Crystal; Symmetry; System; Method; Result; experiment
HgHCO3; C2/m; -; HSE06+D3; "theoretical minimum direct band gap 5.01 eV; mass per unit volume 5.17 g cm⁻³; E_hull (compound itself excluded from the hull) -18 meV per atom"; -
SrNbO3F; Cmc21; -; DFT-r2SCAN; formation enthalpy -3.38 eV per atom; -
NpS3; P2_1/m; -; DFT-r2SCAN; volume per atom 24.7 A^3/atom; -
cubic perovskite CsMgCl3; Pm-3m; -; time-dependent LDA; main EELS peak energy (TDDFT) 21.7 eV; -
Zr3P2Te; R-3m; wavelength: 633, thickness: 10; DFT-PBEsol; "lowest plasma energy ħω_p over all polarisations 2.97 eV; ratio of the second-largest to the largest principal plasma energy 1; reflectance (633 nm) 58 %; quasi-static Q_LSPR (−ε1/ε2) at 633 nm 0.36; L* value 75; a* 5"; -
Rb2MnCl6; Fm-3m; -; r²SCAN+U+rVV10; formation enthalpy -1.67 eV per atom; -
β-CuI; P-3m1; -; DFT-r2SCAN; me* 0.29 m_0; CuI (F-43m): electron mass = 0.3 m_e (from emission band temperature shift, exciton-electron collision emission)
La2ZnGaI; P-6m2; -; DFT-r2SCAN; volume per atom 28.4 A^3/atom; -
LiZn2InS4; I-42m; -; DFT-HSE06; "theoretical minimum direct band gap 3.22 eV; mass per unit volume 3.73 g cm⁻³; E_hull (compound itself excluded from the hull) 8 meV per atom"; -
LuCuS2; Pnma; -; DD-r²SCANH with spin-orbit coupling; DD-r²SCANH direct–fundamental gap difference Eg,dir − Eg 0.08 eV; -
RbTl3(TeO3)2; P21; -; r²SCAN+rVV10; volume per atom 20.2 A^3/atom; -
Ca3Hg2I6; R-3m; -; optB86b-vdW; volume per atom 39.7 A^3/atom; -
KGaH4; Pnma; -; DFT-HSE06; theoretical minimum direct band gap 6.37 eV; -
Sr2H2(BH4)I; Pmm2; -; DFT-HSE06; theoretical minimum direct band gap 4.55 eV; -
AlN; -; -; DFT-HSE06; "theoretical minimum direct band gap 5.62 eV; mass per unit volume 3.28 g cm⁻³; E_hull (compound itself excluded from the hull) -1506 meV per atom"; band gap = 6.2 eV (wurtzite, 300 K, direct), density = 3.26 g/cm³ (2H)
CaMn2Sb2; P-3m1; spins: c; r²SCAN with spin-orbit coupling; signed inversion gap at the r2SCAN level (positive if normal, negative if inverted) 1.03 eV; -